Mg4Pt3Zn [I4/mmm]
functional: r2SCAN
unscreened Drude ħω_p: 6.28 eV
minimum Drude plasma frequency over polarization directions: 5.97 eV
lowest-energy plasmon: 12.82 eV
negative of the ratio of the real to the imaginary part of the permittivity at 633 nm: 1.1
solar-weighted absorptance of an optically thick sample: 24 %
visible light transmittance of a 10 nm film: 29 %

Sr2Pt4AuSi3 [P-4m2]
functional: r2SCAN
unscreened Drude ħω_p: 4.50 eV
minimum Drude plasma frequency over polarization directions: 2.88 eV
lowest-energy plasmon: 14.04 eV
negative of the ratio of the real to the imaginary part of the permittivity at 633 nm: 0.52
solar-weighted absorptance of an optically thick sample: 38 %
visible light transmittance of a 10 nm film: 36 %

SrLaAgZn [F-43m]
functional: r2SCAN
unscreened Drude ħω_p: 4.15 eV
lowest-energy plasmon: 3.47 eV
transparency window width above the plasmon energy: 0.00 eV
negative of the ratio of the real to the imaginary part of the permittivity at 633 nm: 0.17
solar-weighted absorptance of an optically thick sample: 40 %
visible light transmittance of a 10 nm film: 36 %

HfZr3 [P63/mmc]
functional: r2SCAN
unscreened Drude ħω_p: 3.97 eV
minimum Drude plasma frequency over polarization directions: 3.85 eV
lowest-energy plasmon: 7.89 eV
negative of the ratio of the real to the imaginary part of the permittivity at 633 nm: 0.08
solar-weighted absorptance of an optically thick sample: 38 %
visible light transmittance of a 10 nm film: 15 %